First-principles data

1. cristobalite-like GeSe$_{2}$ (space group #122), bromine-on-selenium substitution: r2SCAN+rVV10 closest bromine–germanium distance, charge state -1 2.32 angstrom, off-centre displacement of the Br atom at charge -1 0.25 angstrom
2. clean Ru(0001) surface, reaction Hf(NO3)4 → HfN4O12* (with its ring open) at a full inhibitor layer of acetylacetone (enol) (bound by Hacac → C5H7O2* + ½ H2; 2.5 per nm²), less one molecule per cell,, lateral cell area: 1.57 nm²: r2SCAN+rVV10 (remark: not checked against measurements; other bonds change too) saddle-point energy relative to the isolated reactants -5.01 eV, reaction energy with the products still adsorbed, referenced to the separated reactants -6.36 eV
3. amorphous In-Ga-O with In:Ga = 1:2, O atom (bonded to 3 Ga; 3.27 Å from the defect) at an O vacancy holding two H (charge +2; as one H on metal and a hydroxyl; the missing O was bonded to 4 Ga; nearest metals Ga at 1.8 Å, Ga at 2.0 Å, Ga at 2.2 Å, Ga at 2.2 Å and Ga at 3.3 Å): HSE06 on r2SCAN geometries (remark: such values missed their lab check; a learned potential made the glass) ¹⁷O quadrupole coupling C_Q (eQV_zz/h) 4.82 MHz
4. gaseous SnFCl2⁺, singlet, cation of: dichlorofluorotin: ωB97X-D3(BJ) zero-point energy correction 0.126 eV
5. pseudomorphic Pd overlayer on Rh(111): RPBE (remark: the same calculation in r2SCAN+rVV10 missed its lab check on wetting; this method wrongly makes the bulk metal magnetic) incremental formation energy per atom of layer 1 vs. unstrained bulk metal (negative values indicate wetting) -0.24 eV, formation energy per atom of monolayer 2 relative to the unstrained bulk metal 0.02 eV, formation energy per atom of monolayer 3 relative to the unstrained bulk metal 0.04 eV, Δγ for the first monolayer, bulk-metal reference -0.60 J/m²
6. an O vacancy near the interface of orthorhombic Hf0.5Zr0.5O2(100) on amorphous SiO2, 4.5 Å into the orthorhombic Hf0.5Zr0.5O2 from interface 2, at a site bonded to 1 Hf + 2 Zr: HSE06 (remark: one site in one model; this method missed its lab check) effective correlation energy U for defect charge q = +1 0.36 eV, effective correlation energy U for defect charge q = 0 1.08 eV, effective correlation energy U for defect charge q = -1 -0.01 eV
7. perovskite SrTiO$_{3}$ with 4 Sr replaced by Ca in a supercell of 8 formula units, one quasi-random cell, (110) film at -2% biaxial strain, space group Pm: r2SCAN+rVV10 (remark: not checked against measurements; the perovskite cell's tilts and polarity may come from its cation order; for one orientation of the dopants) strain energy relative to the unstrained cell 47.3 meV per formula unit
8. acid hydrolysis of the Hf–O bond in the HfO$_{2}$ cluster model Hf(OH)$_{3}$-OHf(OH)$_{3}$ by aqueous H$_{3}$O⁺, 1 further explicit water, etchant at 1 mol/L, hydrolysis: B3LYP-D4/C-PCM (remark: this method missed its lab check; the metal has fewer neighbors than in many solids, so may react far more easily than its film; the metal may hold too few waters; with so few waters the separated reactants lie too high, so the etchant seems too reactive; ωB97M-V's barriers on metals are below measured ones; forms with a further bridge, which can be much lower, were left out) Gibbs energy change at 25 °C on going from the structure at the foot of the ωB97M-V barrier to the one at its top 45.4 kJ mol⁻¹